Cu<sub>2</sub>AlInW<sub>4</sub>O<sub>16</sub> [C2, #5] / PET-MAD-S 1.6 (machine-learned potential) / shear modulus (Hill average) 51.79 GPa / Young's modulus (Hill average) 137.2 GPa / highest zone-centre vibration of the computed cell 859.1 cm⁻¹ / energy of mixing from CuInW2O8 and CuAlW2O8 in the C2/c structure 11.68 meV/atom / Poisson's ratio (Hill average) 0.325 / longitudinal speed of sound in a polycrystal 5.041 km/s
NbMoRuC (niobium molybdenum ruthenium carbide) [P-6m2, #187] / PET-OMAD-S (machine-learned potential) / shear modulus (Hill average) 105.5 GPa / Young's modulus (Hill average) 279.2 GPa / elastic constant C11 424.6 GPa / elastic constant C12 155.6 GPa / elastic constant C13 184.1 GPa / elastic constant C33 476.9 GPa